Simulation summary

According to r2SCAN, a neutral Ti vacancy in BaTi4O9 (space group Pmmn) (Ti-rich) has a formation energy E_f of 12.15 eV.

At the r2SCAN level, a neutral In vacancy in Sr11Ag4In9 (space group Cmmm) (In-rich) shows a formation energy E_f of 1.48 eV.

At the r²SCAN+rVV10 level, a neutral Pb monovacancy (VPb) in thallium lead hafnium selenide Tl2PbHfSe4 (space group C2/c, monoclinic) (under lead-rich conditions) shows a formation energy E_f of 1.71 eV.

According to r2SCAN, a neutral O monovacancy (VO) in Ba3(AsO4)2 (space group R-3m, rhombohedral) (under oxygen-rich conditions) has a formation energy E_f of 2.99 eV.

According to r²SCAN+U, a neutral Mn vacancy in alpha-MnMoO4 (space group C2/m) (Mn-rich) has a formation energy E_f of 4.99 eV.

At the r²SCAN+rVV10 level, a neutral Cl monovacancy (VCl) in thallium gold chloride TlAuCl4 (space group C2/c, monoclinic) (under chlorine-rich conditions) shows a formation energy E_f of 1.81 eV.

At the r²SCAN+U level, a neutral V vacancy in CrVMoO7 (space group P-1) (V-rich) shows a formation energy E_f of 10.55 eV.

According to HSE06, a neutral Se monovacancy (VSe) in chalcopyrite AgGaSe2 (under selenium-rich conditions) has a formation energy E_f of 2.79 eV.

According to r²SCAN+rVV10, a neutral Te monovacancy (VTe) in lanthanum bismuth telluride LaBi3Te6 (space group R3m, rhombohedral) (under tellurium-rich conditions) has a formation energy E_f of 1.83 eV.

At the r²SCAN+rVV10 level, a neutral Te vacancy in Ag2HgSnTe3S (space group Cm) (Te-rich) shows a formation energy E_f of 1.26 eV.

According to r2SCAN, a neutral N monovacancy (VN) in ordered Zr0.8Ti0.2N (space group I4/m, tetragonal) (under nitrogen-rich conditions) has a formation energy E_f of 3.28 eV.

At the r2SCAN level, a neutral Zn monovacancy (VZn) in intermetallic GdPtZn2 (space group Cmcm, orthorhombic) (under zinc-rich conditions) shows a formation energy E_f of 1.43 eV.

At the r2SCAN level, a neutral O monovacancy (VO) in Ag2MgGeO4 (space group Pc, monoclinic) (under oxygen-rich conditions) shows a formation energy E_f of 3.15 eV.

At the r²SCAN+rVV10 level, a neutral Cu monovacancy (VCu) in copper scandium telluride Cu2ScTe3 (space group C2/m, monoclinic) (under copper-rich conditions) shows a formation energy E_f of 0.57 eV.

According to r2SCAN, a neutral N monovacancy (VN) in titanium molybdenum nitride TiMoN2 (space group P-6m2, hexagonal) (under nitrogen-rich conditions) has a formation energy E_f of 1.51 eV.

At the r2SCAN level, a neutral Hg vacancy in CuHg2BS4 (space group I-4) (Hg-rich) shows a formation energy E_f of 0.62 eV.

According to r²SCAN+rVV10, a neutral Ge monovacancy (VGe) in Ge2Te2Se (space group Cmc2_1, orthorhombic) (under germanium-rich conditions) has a formation energy E_f of 0.66 eV.

At the r2SCAN level, a neutral O vacancy in CsSmW2O8 (space group C2/c) (O-rich) shows a formation energy E_f of 5.49 eV.

At the r2SCAN level, a neutral Si vacancy in V4AlSiC2 (space group P-6m2) (Si-rich) shows a formation energy E_f of 1.35 eV.

According to r2SCAN, a neutral N monovacancy (VN) in Zr6ON5 (space group P6_3/mcm, hexagonal) (under nitrogen-rich conditions) has a formation energy E_f of 3.80 eV.

According to r²SCAN+rVV10, a neutral In monovacancy (VIn) in bismuth indium telluride BiInTe (space group Pnma, orthorhombic) (under indium-rich conditions) has a formation energy E_f of 1.61 eV.

According to r²SCAN+U, a neutral O monovacancy (VO) in spinel CoCr2O4 (space group Fd-3m, cubic) (under oxygen-rich conditions) has a formation energy E_f of 5.80 eV.

At the r²SCAN+U level, a neutral O vacancy in Mg2VO3 (space group P-3m1) (O-rich) shows a formation energy E_f of 6.40 eV.

At the r2SCAN level, a neutral Y monovacancy (VY) in gadolinium yttrium oxide Gd3Y5O12 (space group P1, triclinic) (under yttrium-rich conditions) shows a formation energy E_f of 13.68 eV.

According to HSE06, a neutral Se vacancy in Zn2GeSe4 (space group I-4) (Se-rich) has a formation energy E_f of 2.06 eV.

At the r2SCAN level, a neutral Te vacancy in Cd2GeTe4 (space group I-4) (Te-rich) shows a formation energy E_f of 1.59 eV.

According to r²SCAN+rVV10, a neutral Hf monovacancy (VHf) in cesium silver hafnium selenide CsAgHfSe3 (space group Cmcm, orthorhombic) (under hafnium-rich conditions) has a formation energy E_f of 5.37 eV.

According to r2SCAN, a neutral W monovacancy (VW) in monoclinic Y2WO6 (under tungsten-rich conditions) has a formation energy E_f of 14.23 eV.

At the r2SCAN level, a neutral Mg monovacancy (VMg) in magnesium gold germanide Mg5Au4Ge (space group C2/m, monoclinic) (under magnesium-rich conditions) shows a formation energy E_f of 1.21 eV.

According to r²SCAN+U, a neutral O monovacancy (VO) in Li2Zn5Si5O16 (space group P1, triclinic) (under oxygen-rich conditions) has a formation energy E_f of 5.05 eV.

At the r2SCAN level, a neutral O monovacancy (VO) in cubic In2Ge2O7 (under oxygen-rich conditions) shows a formation energy E_f of 4.58 eV.

At the r2SCAN level, a neutral O monovacancy (VO) in lithium titanium oxide Li5Ti7O16 (space group Pnnm, orthorhombic) (under oxygen-rich conditions) shows a formation energy E_f of 5.70 eV.